Computed values

| formula | space group | system | theory | remark | energy relative to the ferromagnetically initialized state [meV per Fe atom] |
|---|---|---|---|---|---|
| trirutile iron tellurate | - | opposite spins on successive (100) layers | r2SCAN+rVV10 | doubtful: it includes the strain energy of another functional's geometry | -782.0 |
| tetragonal Al₈Fe₄Zr | #139 | opposite spins on successive (110) layers | LAK | doubtful: it includes the strain energy of another functional's geometry | 10.80 |
| rhombohedral iron palladium | #166 | opposite spins on successive (11-20) layers | DFT (PBE) | doubtful: it includes the strain energy of another functional's geometry | 231.9 |
| FeSn2 | I4/mcm | spins alternating (100) planes | WC | doubtful: it includes the strain energy of another functional's geometry | -33.77 |
| siderite (FeCO3) | R-3c | no spin | DFT (PBEsol) | doubtful | 436.3 |
| rhombohedral BFO | #161 | nonmagnetic calculation | DFT (PBE) | doubtful: it includes the strain energy of another functional's geometry | 417.1 |
| Sc2FeO3S | P-6m2 | no spin | DFT (PBE) | doubtful: it includes the strain energy of another functional's geometry | 1370 |
| tetragonal FeZrRbAs₂ | #119 | opposite spins on successive (001) layers | DFT-LDA | doubtful: it includes the strain energy of another functional's geometry | -10.48 |
| tetragonal Fe₂CsSiAs | #107 | opposite spins on successive (100) layers | optB88-vdW | doubtful: it includes the strain energy of another functional's geometry | 17.04 |
| LiFePO4 | Fdd2 | no spin | LAK | doubtful: it includes the strain energy of another functional's geometry | 2275 |
| cubic Fe₂LaBaO₆ | #225 | nonmagnetic calculation | optB88-vdW | doubtful: it includes the strain energy of another functional's geometry | 893.6 |